Calculated properties

Compound & Space group & System & Method & Remark & Highest zone-center phonon [cm-1] \\
\hline
Mg$_{2}$Ge$_{3}$S$_{3}$Se$_{2}$ & R-3m, rhombohedral & - & r²SCAN & without LO-TO splitting & 326 \\
Ni$_{4}$PdSc & F-43m, cubic & +3% axial strain along [110] at fixed cross-section & r²SCAN & without LO-TO splitting & 345 \\
HgZnS$_{2}$ & Pmn2$_{1}$, orthorhombic & ε$_{biax}$ = -1.5% in the (001) plane & PBEsol & without LO-TO splitting & 330 \\
Rh$_{2}$ZrSc & Fm-3m, cubic & - & PET-OMAD-S (machine-learned potential) & without LO-TO splitting & 241 \\